Calculated properties

- ZrO2-doped SiO2 glass (23 mol% ZrO2): r²SCAN+rVV10 (remark: a learned potential made the glass; this method failed its lab check; its conductivities tend to be low) Allen-Feldman thermal conductivity at 600 K 0.923 W/(m·K)
- Al0.6Hf0.28Si0.12O0.78N0.61 glass: r²SCAN+rVV10 (remark: a learned potential made the glass; this method failed its lab check; its conductivities tend to be low) Allen-Feldman thermal conductivity at 600 K 1.17 W/(m·K)
- ZnO-SnO2-WO3 glass (molar ratio 53:34:13): r²SCAN+rVV10 (remark: a learned potential made the glass; this method failed its lab check; its conductivities tend to be low) Allen-Feldman thermal conductivity at 100 K 0.408 W/(m·K), Allen-Feldman thermal conductivity at 150 K 0.532 W/(m·K), Allen-Feldman thermal conductivity at 200 K 0.615 W/(m·K), Allen-Feldman thermal conductivity at 250 K 0.672 W/(m·K), Allen-Feldman thermal conductivity at 400 K 0.761 W/(m·K), Allen-Feldman thermal conductivity at 500 K 0.787 W/(m·K)
- SiO2-La2O3-Nb2O5-Bi2O3 glass (molar ratio 60.1:16.8:13.3:9.8): r²SCAN+rVV10 (remark: a learned potential made the glass; this method failed its lab check; its conductivities tend to be low) Allen-Feldman thermal conductivity at 100 K 0.326 W/(m·K), Allen-Feldman thermal conductivity at 150 K 0.428 W/(m·K), Allen-Feldman thermal conductivity at 200 K 0.498 W/(m·K), Allen-Feldman thermal conductivity at 250 K 0.547 W/(m·K), Allen-Feldman thermal conductivity at 400 K 0.633 W/(m·K), Allen-Feldman thermal conductivity at 500 K 0.663 W/(m·K)
- In2O3-GeO2 glass (molar ratio 68.1:31.9): r²SCAN+rVV10 (remark: a learned potential made the glass; this method failed its lab check; its conductivities tend to be low) Allen-Feldman thermal conductivity at 100 K 0.434 W/(m·K), Allen-Feldman thermal conductivity at 150 K 0.568 W/(m·K), Allen-Feldman thermal conductivity at 200 K 0.659 W/(m·K), Allen-Feldman thermal conductivity at 250 K 0.720 W/(m·K), Allen-Feldman thermal conductivity at 400 K 0.812 W/(m·K), Allen-Feldman thermal conductivity at 500 K 0.839 W/(m·K)
- ZnO-In2O3 glass (30.7 mol% In2O3, balance ZnO): r²SCAN+rVV10 (remark: a learned potential made the glass; this method failed its lab check; its conductivities tend to be low) Allen-Feldman thermal conductivity at 600 K 0.870 W/(m·K)
- C37N31Si32 glass (mass density 2.604 g cm⁻³): r²SCAN+rVV10 (remark: a learned potential made the glass; this method failed its lab check; its conductivities tend to be low) Allen-Feldman thermal conductivity at 600 K 1.52 W/(m·K)
- In2O3-SnO2-ZnO glass (42.9 mol% SnO2 and 14.3 mol% ZnO, balance In2O3): r²SCAN+rVV10 (remark: a learned potential made the glass; this method failed its lab check; its conductivities tend to be low) Allen-Feldman thermal conductivity at 100 K 0.454 W/(m·K), Allen-Feldman thermal conductivity at 150 K 0.596 W/(m·K), Allen-Feldman thermal conductivity at 200 K 0.695 W/(m·K), Allen-Feldman thermal conductivity at 250 K 0.762 W/(m·K), Allen-Feldman thermal conductivity at 400 K 0.865 W/(m·K), Allen-Feldman thermal conductivity at 500 K 0.896 W/(m·K)
- amorphous Nb61Ti39 oxide: r²SCAN+rVV10 (remark: a learned potential made the glass; this method failed its lab check; its conductivities tend to be low) Allen-Feldman thermal conductivity at 100 K 0.445 W/(m·K), Allen-Feldman thermal conductivity at 150 K 0.621 W/(m·K), Allen-Feldman thermal conductivity at 200 K 0.747 W/(m·K), Allen-Feldman thermal conductivity at 250 K 0.838 W/(m·K), Allen-Feldman thermal conductivity at 400 K 0.992 W/(m·K), Allen-Feldman thermal conductivity at 500 K 1.04 W/(m·K)
- a-Si–Zr–Ca–O–N (28.1 at.% Si, 7.7 at.% Zr, 2.7 at.% Ca, 35.6 at.% O and 25.8 at.% N): r²SCAN+rVV10 (remark: a learned potential made the glass; this method failed its lab check; its conductivities tend to be low) Allen-Feldman thermal conductivity at 100 K 0.389 W/(m·K), Allen-Feldman thermal conductivity at 150 K 0.565 W/(m·K), Allen-Feldman thermal conductivity at 200 K 0.694 W/(m·K), Allen-Feldman thermal conductivity at 250 K 0.790 W/(m·K), Allen-Feldman thermal conductivity at 400 K 0.964 W/(m·K), Allen-Feldman thermal conductivity at 500 K 1.03 W/(m·K)
- amorphous B60H40 at 1.435 g/cm³: r²SCAN+rVV10 (remark: a learned potential made the glass; this method failed its lab check; its conductivities tend to be low) Allen-Feldman thermal conductivity at 100 K 0.201 W/(m·K), Allen-Feldman thermal conductivity at 150 K 0.259 W/(m·K), Allen-Feldman thermal conductivity at 200 K 0.314 W/(m·K), Allen-Feldman thermal conductivity at 250 K 0.367 W/(m·K), Allen-Feldman thermal conductivity at 400 K 0.489 W/(m·K), Allen-Feldman thermal conductivity at 500 K 0.538 W/(m·K)
- Ta2O5-SiO2 glass (molar ratio 37.9:62.1): r²SCAN+rVV10 (remark: a learned potential made the glass; this method failed its lab check; its conductivities tend to be low) Allen-Feldman thermal conductivity at 600 K 0.750 W/(m·K)
- amorphous Zr70Pb30 oxide: r²SCAN+rVV10 (remark: a learned potential made the glass; this method failed its lab check; its conductivities tend to be low) Allen-Feldman thermal conductivity at 100 K 0.346 W/(m·K), Allen-Feldman thermal conductivity at 150 K 0.490 W/(m·K), Allen-Feldman thermal conductivity at 200 K 0.593 W/(m·K), Allen-Feldman thermal conductivity at 250 K 0.664 W/(m·K), Allen-Feldman thermal conductivity at 400 K 0.772 W/(m·K), Allen-Feldman thermal conductivity at 500 K 0.803 W/(m·K)
- S84Ge16 glass: r²SCAN+rVV10 (remark: a learned potential made the glass; this method failed its lab check; its conductivities tend to be low) Allen-Feldman thermal conductivity at 600 K 0.164 W/(m·K)
- HfO2-TiO2-La2O3 glass (molar ratio 68.9:21.9:9.3): r²SCAN+rVV10 (remark: a learned potential made the glass; this method failed its lab check; its conductivities tend to be low) Allen-Feldman thermal conductivity at 600 K 0.939 W/(m·K)
- Ge49Se31In20 glass: r²SCAN+rVV10 (remark: a learned potential made the glass; this method failed its lab check; its conductivities tend to be low) Allen-Feldman thermal conductivity at 100 K 0.211 W/(m·K), Allen-Feldman thermal conductivity at 150 K 0.230 W/(m·K), Allen-Feldman thermal conductivity at 200 K 0.238 W/(m·K), Allen-Feldman thermal conductivity at 250 K 0.242 W/(m·K), Allen-Feldman thermal conductivity at 400 K 0.246 W/(m·K), Allen-Feldman thermal conductivity at 500 K 0.247 W/(m·K)
- S61Sb21Si18 glass: r²SCAN+rVV10 (remark: a learned potential made the glass; this method failed its lab check; its conductivities tend to be low) Allen-Feldman thermal conductivity at 600 K 0.171 W/(m·K)
- amorphous Ta58Pb31Al11 oxide: r²SCAN+rVV10 (remark: a learned potential made the glass; this method failed its lab check; its conductivities tend to be low) Allen-Feldman thermal conductivity at 600 K 0.618 W/(m·K)
- As46Se33Ge21 glass: r²SCAN+rVV10 (remark: a learned potential made the glass; this method failed its lab check; its conductivities tend to be low) Allen-Feldman thermal conductivity at 100 K 0.139 W/(m·K), Allen-Feldman thermal conductivity at 150 K 0.149 W/(m·K), Allen-Feldman thermal conductivity at 200 K 0.153 W/(m·K), Allen-Feldman thermal conductivity at 250 K 0.156 W/(m·K), Allen-Feldman thermal conductivity at 400 K 0.158 W/(m·K), Allen-Feldman thermal conductivity at 500 K 0.159 W/(m·K)
- Ge32Se28Te21S19 glass: r²SCAN+rVV10 (remark: a learned potential made the glass; this method failed its lab check; its conductivities tend to be low) Allen-Feldman thermal conductivity at 600 K 0.141 W/(m·K)
- Ta2O5-HfO2-Nb2O5 glass (molar ratio 57.4:36.1:6.6): r²SCAN+rVV10 (remark: a learned potential made the glass; this method failed its lab check; its conductivities tend to be low) Allen-Feldman thermal conductivity at 600 K 0.803 W/(m·K)
- ZrO2-SiO2-TeO2 glass (molar ratio 21:10:69): r²SCAN+rVV10 (remark: a learned potential made the glass; this method failed its lab check; its conductivities tend to be low) Allen-Feldman thermal conductivity at 600 K 0.601 W/(m·K)
- B70N30 glass (mass density 3.190 g cm⁻³): r²SCAN+rVV10 (remark: a learned potential made the glass; the glass is under strong stress; this method failed its lab check; its conductivities tend to be low) Allen-Feldman thermal conductivity at 600 K 3.34 W/(m·K)
- amorphous Si56Al35Zr9 oxynitride with 34% N: r²SCAN+rVV10 (remark: a learned potential made the glass; this method failed its lab check; its conductivities tend to be low) Allen-Feldman thermal conductivity at 100 K 0.447 W/(m·K), Allen-Feldman thermal conductivity at 150 K 0.681 W/(m·K), Allen-Feldman thermal conductivity at 200 K 0.856 W/(m·K), Allen-Feldman thermal conductivity at 250 K 0.985 W/(m·K), Allen-Feldman thermal conductivity at 400 K 1.21 W/(m·K), Allen-Feldman thermal conductivity at 500 K 1.29 W/(m·K)
- SiO2-B2O3-K2O glass (molar ratio 66.7:20:13.3): r²SCAN+rVV10 (remark: a learned potential made the glass; this method failed its lab check; its conductivities tend to be low) Allen-Feldman thermal conductivity at 600 K 0.766 W/(m·K)
- SiO2-Al2O3-ZrO2 glass (molar ratio 76.7:11.1:12.2): r²SCAN+rVV10 (remark: a learned potential made the glass; this method failed its lab check; its conductivities tend to be low) Allen-Feldman thermal conductivity at 600 K 1.03 W/(m·K)
- C0.95H0.05 glass (mass density 3.389 g cm⁻³): r²SCAN+rVV10 (remark: a learned potential made the glass; the glass is under strong stress; this method failed its lab check; its conductivities tend to be low) Allen-Feldman thermal conductivity at 100 K 0.485 W/(m·K), Allen-Feldman thermal conductivity at 150 K 1.02 W/(m·K), Allen-Feldman thermal conductivity at 200 K 1.59 W/(m·K), Allen-Feldman thermal conductivity at 250 K 2.13 W/(m·K), Allen-Feldman thermal conductivity at 400 K 3.37 W/(m·K), Allen-Feldman thermal conductivity at 500 K 3.89 W/(m·K)
- ZrO2-Al2O3 glass (molar ratio 94.7:5.3): r²SCAN+rVV10 (remark: a learned potential made the glass; this method failed its lab check; its conductivities tend to be low) Allen-Feldman thermal conductivity at 600 K 1.21 W/(m·K)
- amorphous As38Sb23Te39: r²SCAN+rVV10 (remark: a learned potential made the glass; this method failed its lab check; its conductivities tend to be low) Allen-Feldman thermal conductivity at 100 K 0.132 W/(m·K), Allen-Feldman thermal conductivity at 150 K 0.137 W/(m·K), Allen-Feldman thermal conductivity at 200 K 0.139 W/(m·K), Allen-Feldman thermal conductivity at 250 K 0.140 W/(m·K), Allen-Feldman thermal conductivity at 400 K 0.141 W/(m·K), Allen-Feldman thermal conductivity at 500 K 0.141 W/(m·K)
- HfO2/TiO2-doped ZrO2 glass (12 mol% HfO2 and 12 mol% TiO2): r²SCAN+rVV10 (remark: a learned potential made the glass; this method failed its lab check; its conductivities tend to be low) Allen-Feldman thermal conductivity at 600 K 1.19 W/(m·K)
- Si0.69Al0.2Zr0.11O1.14N0.51 glass: r²SCAN+rVV10 (remark: a learned potential made the glass; this method failed its lab check; its conductivities tend to be low) Allen-Feldman thermal conductivity at 100 K 0.439 W/(m·K), Allen-Feldman thermal conductivity at 150 K 0.653 W/(m·K), Allen-Feldman thermal conductivity at 200 K 0.810 W/(m·K), Allen-Feldman thermal conductivity at 250 K 0.926 W/(m·K), Allen-Feldman thermal conductivity at 400 K 1.13 W/(m·K), Allen-Feldman thermal conductivity at 500 K 1.21 W/(m·K)
- SiO2-Y2O3-Al2O3 glass (molar ratio 78.8:14.5:6.7): r²SCAN+rVV10 (remark: a learned potential made the glass; this method failed its lab check; its conductivities tend to be low) Allen-Feldman thermal conductivity at 600 K 0.960 W/(m·K)